{"formula": "KB3H3", "sg": "No. 225", "xc": "DFT-PBE", "ΔH_f [eV atom⁻¹]": -0.3}
{"formula": "KNa2AuO2", "sg": "Pnnm", "xc": "r2SCAN+rVV10", "mass density [g/cm3]": 4.98, "E_hull (compound itself excluded from the hull) [meV atom⁻¹]": -15, "cohesive energy E_c [eV atom⁻¹]": 3.33}
{"formula": "Li3Ta2S4Cl", "sg": "No. 166", "xc": "DFT-HSE06", "theoretical energy band gap [eV]": 1.5}
{"formula": "indium aluminum nitride (In2AlN3)", "sg": "No. 36", "xc": "DFT-r2SCAN", "magnetization M [Bohr magnetons per atom]": 0.0}
{"formula": "CuMnF4", "sg": "P1", "case": "element: Cu", "xc": "r2SCAN+U (U by linear response)", "E_g (r2SCAN+U, own U, V = 0) [eV]": 3.31}
{"formula": "indium oxide chloride", "sg": "No. 59", "xc": "DD-r2SCANH with spin-orbit coupling", "DD-r2SCANH minimum direct gap minus fundamental gap [eV]": 0.28}
{"formula": "K3MnO3I", "sg": "No. 176", "xc": "DFT-r2SCAN", "mass density [g/cm3]": 3.02, "E_hull (compound itself excluded from the hull) [meV atom⁻¹]": -12, "cohesive energy E_c [eV atom⁻¹]": 3.83}
{"formula": "Ac2MgSiO6", "sg": "No. 36", "xc": "DFT-r2SCAN", "mass density [g/cm3]": 6.74, "E_hull (compound itself excluded from the hull) [meV atom⁻¹]": 118, "cohesive energy E_c [eV atom⁻¹]": 6.40}
{"formula": "thallium silver copper telluride (Tl3Ag2CuTe3)", "sg": "No. 189", "xc": "r2SCAN+rVV10", "bulk modulus B_0 [GPa]": 37}
{"formula": "thallium copper sulfide (TlCu3S2)", "sg": "No. 166", "xc": "DFT-HSE06", "theoretical smallest direct gap [eV]": 2.26, "mass density [g/cm3]": 5.09}
{"formula": "cesium phosphide (CsP5)", "sg": "No. 44", "case": "ISPIN = 1", "xc": "r2SCAN+rVV10", "theoretical smallest direct gap [eV]": 1.78}
{"formula": "Pd2IBrCl2", "sg": "No. 1", "xc": "r2SCAN+rVV10", "ΔH_f [eV atom⁻¹]": -0.5}
{"formula": "magnesium zirconium niobium nitride (MgZrNb2N4)", "sg": "No. 58", "xc": "DFT-r2SCAN", "mass density [g/cm3]": 6.89, "cohesive energy E_c [eV atom⁻¹]": 6.49, "electronic DOS g(E_F) [per eV per atom]": 0.009}
{"formula": "Ti2ZnN", "sg": "Cmcm", "xc": "DFT-r2SCAN", "magnetization M [Bohr magnetons per atom]": 0.0}
{"formula": "vanadium aluminium carbide MAX phase", "sg": "No. 194", "xc": "DFT-r2SCAN", "mass density [g/cm3]": 4.95, "E_hull (compound itself excluded from the hull) [meV atom⁻¹]": -43, "cohesive energy E_c [eV atom⁻¹]": 5.73, "electronic DOS g(E_F) [per eV per atom]": 0.59, "experimental value": "density = 4.81 g/cm³ (polycrystal)"}
{"formula": "Na2PuF6", "sg": "P321", "xc": "DFT-r2SCAN", "volume per atom [Å^3/atom]": 12}